First-principles data

1. BaSrSn2Zn2Sb4 in Cm, no. 8: DFT-r2SCAN average bond length from Ba to its 11 closest atoms 3.698 angstrom, average bond length from Sr to its 11 closest atoms 3.675 angstrom